Crystal & Symmetry & Functional & ρ$_{calc}$ [g/cc] & Average nearest-neighbor distance [Å] & a-axis lattice constant [Å] & ⟨d⟩ from the Pd site to its 8 NNs [Å] \\
\hline
LiLuPdSn & F$\bar{4}$3m & HSE06 & 9.259 & 2.873 & 6.634 & 2.873 \\